Task: estimate the DFT-r2SCAN result for the hafnium titanium chromium germanide HfTi$_{5}$Cr$_{6}$Ge$_{6}$ (space group #189).
Answer: magnetic moment 0.59 μB per atom